Computed values

## Bi3SeS3 (P21/m)
r²SCAN+rVV10 results
shear modulus: 15 GPa
E-modulus: 40 GPa

## CuHg2GaSe4 (I-42m), (001) surface
r²SCAN+rVV10 results
ionization energy: 5.00 eV

## PdSbTe (P213), (100) surface
r²SCAN results
remark: on (100), O next to Sb, H to Pd
r2SCAN activation energy for dissociation of adsorbed H2O: 1.44 eV
DFT-r2SCAN reaction barrier for H2O dissociation starting from the free molecule and clean surface: 1.24 eV
E_ads(dissociated H2O, adjacent fragments, r2SCAN): 0.59 eV
energy of the H2O dissociation transition state with the r2SCAN functional: 1.24 eV

## Ti3NbC (C2/m)
r²SCAN results
shear modulus: 60 GPa
E-modulus: 160 GPa

## KCu4As2 (R-3m), (0001) surface plane, sites: 1
RPA, on RPBE's structures results
remark: relaxed again to a volume 8% larger than its try's
ΔE_Cl* (RPA): -2.91 eV

## Ba3Y2O6 (I4/mmm)
a search for surface states (r²SCAN) results
remark: may differ on a face or cut of like energy
calculated intrusion of empty surface bands into the bulk gap: 0.00 eV
calculated extension of filled surface states into the gap from the valence band edge: 0.01 eV
calculated combined extension of occupied and unoccupied surface states into the gap: 0.01 eV

## Ta2Au (P4_2/mnm), (221) surface plane
r²SCAN results
surface energy: 2.44 J/m^2

## Tm2SnTe (I4_1/amd), (100) surface plane
r²SCAN results
workfunction: 3.98 eV

## SrAs2S4 (P1)
HSE results
calculated band gap: 2.15 eV

## MgHg2CdS4 (I-42m), (001) surface plane
r²SCAN+rVV10 results
ionization energy: 6.17 eV

## barium thiocyanate (C2/c)
r²SCAN+rVV10 results
net magnetic moment μ: 0.00 μB per atom

## distrontium cuprate (Immm), (001) surface plane
r²SCAN+U+rVV10 results
ionization energy: 3.14 eV